## indium phosphide, Sn hopping between interstitial positions, path: the lowest for long-range travel, charge 0
r2SCAN results
remark: a rival form or path lies close; this method missed its lab check
migration energy Em at ΔV/V0 = -1.5% (hydrostatic): 0.839 eV
migration energy Em at ΔV/V0 = +1.5% (hydrostatic): 0.838 eV
Em at -2% biaxial (001) in-plane strain, most favourable orientation: 0.984 eV
Em at +2% biaxial (001) in-plane strain, most favourable orientation: 0.862 eV
diffusion barrier for the most favourable orientation under uniaxial [110] loading, strain -1%: 0.911 eV
diffusion barrier for the most favourable orientation under uniaxial [110] loading, strain +1%: 0.863 eV

## amorphous InGaZnO_x (In/Ga/Zn molar ratio 2/1/3), O atom (bonded to 1 Ga and 2 Zn; 2.97 Å from the defect) at an O vacancy holding one H (charge -1; as H on metal; the missing O was bonded to 2 In and 2 Zn; nearest metals Zn at 1.8 Å, Zn at 1.9 Å, In at 2.4 Å, In at 3.1 Å and Zn at 3.5 Å)
r2SCAN results
remark: such values missed their lab check; a learned potential made the glass; the structure isn't a minimum in HSE06; it may ionize in a larger cell; metals trap two of the electrons, and in HSE06 such forms are almost never as stable as charge +1
¹⁷O C_Q: 4.83 MHz
electric field gradient asymmetry parameter: 0.20

## Ru2Al3 (I4/mmm)
r2SCAN results
length of lattice vector c: 14.287 Å

## the aqueous cleavage of the Si-H bond of Si(CH3)3-H (a cluster model of hydrogen-rich SiC or SiCO) by F⁻, 3 further explicit waters, etchant at 1 mol/L, an alternative to the lowest path found, associative path
ωB97M-V/SMD//B3LYP-D4 results
remark: this method missed its lab check
Gibbs free energy barrier at 25 °C (largest rise from the reactants or any preceding minimum): 116.7 kJ/mol

## GaP (110) surface, no adsorbates, etch step *GaBr + HBr(g) → *GaBr-Br + H (on 1 P), where Br is shared with Ga (HBr splitting its H-Br bond; once the site has reacted with 1 HBr), 1.25 nm² supercell
rev-vdW-DF2//r2SCAN+rVV10 results
remark: not checked against measurements; a barrierless path may exist; a higher saddle may lie on the way; the saddle covers only a later part of the step
Ea from the initial state of the path: 0.87 eV
apparent activation barrier relative to the separated reactants: -0.72 eV

## the reaction NiCp(NO)(g) + 22/5 O2(g) → Ni(s) + 4 CO2(g) + CO(g) + 17/10 H2(g) + 1/2 N2(g) + 4/5 H2O(g)
CCSD(T) with measured sublimation enthalpies results
ΔH_298K for the reaction: -20.86 eV

## SiO2(101) surface (α-cristobalite) bearing 4.9 OH/nm² as single silanols, reaction O-Ni(iPr-amd)* + H2 → O-NiH* + HiPr-amd (co-reactant's ligand exchange; following O-H* + Ni(iPr-amd)2 → O-Ni(iPr-amd)* + HiPr-amd; the grafted Ni is bonded to one O and one OH of the surface; iPr-amd = N,N'-diisopropylacetamidinato), 1.63 nm² supercell
ωB97M-V//r2SCAN+rVV10 results
remark: not checked against measurements; the reference surface isn't in its lowest form; the reference surface relaxed to a lower form; the surface has already gained unpaired spins
binding energy before reaction (negative if bound): -0.34 eV

## cobalt (Fm-3m), Ru_Co-O_i pair, 108-site cell, pair distance 3.07 Å, 3 common host neighbours, O with 6 Co neighbours, moments parallel
r2SCAN results
remark: not checked against measurements; r2SCAN overstates cobalt's moment
E_bind (> 0 attractive, < 0 repulsive): 0.005 eV

## tungsten disilicide, crystal surface cut parallel to the (4 3 -1) plane, C11b-type, unreconstructed (110)-vicinal step, edge termination ranked 2nd in PBEsol energy at mid-range chemical potentials (halfway between the pure-element limits), lowest-coordinated site Si with CN = 5, +1 Si per step period vs. crystal plus terraces
LDA on rescaled PBEsol geometries results
remark: not checked against measurements
work function: 4.8 eV

## Cl-precovered Ru(0001) (5.9 Cl per nm²) with adsorbed CH3CH2I, supercell area of 1.02 nm²
rev-vdW-DF2 results
remark: this method missed its lab check on clean surfaces
energy of adsorption (negative = exothermic): -1.14 eV
ΔΔE_ads vs. clean surface (positive = weaker binding): 0.29 eV

## ZrSiO4 (I41/amd), Al on Si's site next to P on Si's site, charge +1, spin 1/2, about Cs symmetry, nucleus: Al with 4 O at 1.71 to 1.81 Å, part of the defect, 1.81 Å from the atom with the most spin
PBEsol on HSE06 geometries results
remark: the isotropic part lacks core polarization
isotropic ²⁷Al HFCC: -18.2 MHz
²⁷Al anisotropic hyperfine constant b (A∥ = a + 2b): 0.79 MHz

## cubic yttrium oxide, Ni at the Y position (NiY), charge 0, spin 1/2, on the Y site with 6 O at a mean 2.28 Å, about Ci symmetry, nucleus: Y with 6 O at 2.23 to 2.34 Å, 3.96 Å from the atom with the most spin, mean of 2 alike
DD-PBE0 on HSE06 geometries results
local spin population from Voronoi analysis: 0.000 electrons

## wurtzite GaN (P63mc), Mg on Ga's site next to Mn on Ga's site, charge -1, spin 2, about Cs symmetry, nucleus: Mn with 4 N at 1.89 to 2.02 Å, part of the defect and with the most spin
HSE06 results
remark: transition-metal guests' couplings missed their lab check; the orbital term is left out, and may be large
⁵⁵Mn Fermi contact parameter: -101 MHz
⁵⁵Mn dipolar HFC constant (A∥ − A_iso)/2: -22.4 MHz

## gallium-doped tetragonal Hf0.25Zr0.75O2 (space group P42/nmc) with Ga on 6.25% of its cation sites and compensating vacancies on 1.56% of its O sites, zero stress, one Zr23Hf7Ga2O63 special quasirandom structure (SQS)
LDA results
remark: not checked against measurements
calculated VBM–CBM gap (counting any defect levels): 4.0 eV

## amorphous Ga-Zn mixed oxide with a molar Ga-to-Zn ratio of 1:5, O atom (bonded to 1 Ga and 3 Zn; 2.81 Å from the defect) at an O vacancy with one H 2.4 Å away (charge -1; as H on metal; the missing O was bonded to 4 Zn; the metals nearest to the vacant site are Zn at 1.6 Å, Zn at 1.6 Å, Zn at 1.8 Å, Zn at 2.3 Å and Zn at 3.2 Å)
r2SCAN results
remark: not checked against measurements; a learned potential made the glass; the structure isn't a minimum in HSE06; it may ionize in a larger cell; metals trap two of the electrons, and in HSE06 such forms are almost never as stable as charge +1; without the cell's charged background, about 0.2 eV higher per unit of positive charge; with the core hole its sign may differ
O 1s XPS binding energy shift (initial-state approximation) referenced to the mean of all O sites in the defect-free film: -0.32 eV
initial-state O 1s core-level binding energy shift relative to the same atom in the defect-free structure: 0.06 eV

## amorphous Ga-Zn mixed oxide with a molar Ga-to-Zn ratio of 2:1, Zn atom (bonded to 4 O; 3.76 Å from the defect) at an O vacancy (charge 0; the missing O was bonded to 2 Ga and 2 Zn; nearest metals Zn at 2.1 Å, Ga at 2.2 Å, Ga at 2.2 Å, Zn at 2.3 Å and Ga at 3.5 Å)
HSE06 on r2SCAN geometries results
remark: such values missed their lab check; a learned potential made the glass
⁶⁷Zn quadrupolar coupling constant C_Q: -24.4 MHz